How well do first-principles methods describe ZrSi2-type HfGe2?

Superconducting temperature: calculated: anisotropic Eliashberg theory in PBEsol 0 K; isotropic Eliashberg theory in PBEsol 0 K; Eliashberg theory (on r2SCAN's linear response, with PBEsol's spin-orbit correction), by isotropic Eliashberg theory 0 K; r²SCAN 0 K; PBEsol+SOC 0 K; isotropic Eliashberg theory in r2SCAN 0 K; anisotropic Eliashberg theory in r2SCAN 0 K | lab: 2.2 K